Within r2SCAN+rVV10, C8H18Si2 (space group P2_1/c) is found to have an elastic tensor component C46 of -2.2 GPa.

Ca3NiSi2 (space group Pnma) was studied in r2SCAN meta-GGA, where its Ni–Si nearest-neighbor distance equals 2.32 Å, its Ca–Si nearest-neighbor distance equals 2.92 Å and its Ca–Ni nearest-neighbor distance equals 2.95 Å.

In2GaSn (space group Fm-3m) was studied in r2SCAN meta-GGA, where its Im ε_inter at ħω = 0.5 eV equals 105, its Im ε_inter at ħω = 0.75 eV equals 70, its Im ε_inter at ħω = 1 eV equals 52, its Im ε_inter at ħω = 1.25 eV equals 54, its Im ε_inter at ħω = 1.5 eV equals 57 and its Im ε_inter at ħω = 2 eV equals 19.

Within r2SCAN+rVV10, CH3O4PZn (space group R-3) is found to have an energy spacing of the two uppermost valence bands of 0.00 eV.

Ba2GaPt (space group P2_1/m) was studied in r2SCAN meta-GGA, where its reflectivity for light of wavelength 450 nm equals 39 %, its reflectivity for light of wavelength 550 nm equals 52 %, its reflectivity for light of wavelength 633 nm equals 52 % and its reflectivity for light of wavelength 650 nm equals 51 %.

Within HSE06 hybrid DFT, Ag2Cs2GeS4 (space group Fddd) is found to have a computed direct gap E_g^dir of 3.10 eV and a computed energy gap including spin-orbit interaction of 3.07 eV.

Within r2SCAN+rVV10, LuCmSe3 (space group Cmcm) is found to have a Lu–Se nearest-neighbor distance of 2.72 Å and a d_NN(Cm–Se) of 2.88 Å.

Within r2SCAN meta-GGA, AlPdPt2Ti3Zn2 (space group Amm2) is found to have a net magnetic moment μ of 0.05 Bohr magnetons per atom.

Within r2SCAN+rVV10, NbS2 (space group R3m) is found to have an elastic tensor component C11 of 174 GPa, an elastic tensor component C12 of 48.9 GPa, an elastic tensor component C13 of 10.7 GPa, an elastic tensor component C33 of 49.7 GPa, an elastic tensor component C44 of 9.1 GPa and an elastic tensor component C14 of -2.1 GPa.

EuGeZn (space group P6_3/mmc) was studied in r2SCAN meta-GGA, where its mean atomic volume equals 22.7 Å3/atom.

NdSe4SmTl2 (space group P2/m) was studied in r2SCAN+rVV10, where its 6s-projected electron count per Tl site in the occupied bands equals 1.9, its barycentre of the filled part of the Tl 6s band referenced to the valence band edge E_v equals -4.86 eV, its 6p-projected electron count per Tl site in the occupied bands equals 0.9, its 5d-projected electron count per Nd site in the occupied bands equals 1.8, its 5d-projected electron count per Sm site in the occupied bands equals 1.8 and its 4p-projected electron count per Se site in the occupied bands equals 4.6.

Within r2SCAN meta-GGA, C2Hf2InTa (space group P6_3/mmc) is found to have a DOS(E_F) of 0.23 per eV per atom.